Computed values

ε-Ag<sub>3</sub>Sn (Pmmn), ε<sub>biax</sub> = +0.75% in the (001) plane / PBE+D3 / electronic DOS in a window of about ±0.2 eV centered on the Fermi energy 0.280 states/eV per atom
Cs<sub>2</sub>CuInBr<sub>6</sub> (I4/mmm), ε<sub>biax</sub> = -0.75% in the (110) plane / PBE+D3 (remark: doubtful) / hole effective mass m<sub>h</sub>* harmonically averaged over directions 0.975 mₑ
Mg2TiSn3O10 (Cm) / SCAN / calculated bandgap energy 3.34 eV
HfSi<sub>5</sub>C<sub>5</sub>Sn (P3m1), at a pressure of 5 GPa / PBEsol (remark: doubtful) / electronic DOS in a window of about ±0.4 eV centered on the Fermi energy 0.203 states/eV per atom
HFeO<sub>2</sub> (P-1), at a pressure of 2 GPa / PBEsol / distance from H to its farthest first-shell neighbor 1.205 Å / (V − V<sub>0</sub>)/V<sub>0</sub> -1.307 %
HfRuSi<sub>2</sub> (Pmma) / PBE / electronic DOS in a window of about ±0.2 eV centered on the Fermi energy 0.550 states/eV per atom
HfMoS<sub>4</sub>, 2D slab / PBE / electron work function 6.27 eV
Ga<sub>2</sub>AlAs<sub>2</sub>Sb (I-4m2) / PBE / atomic volume 25.7 Å³ per atom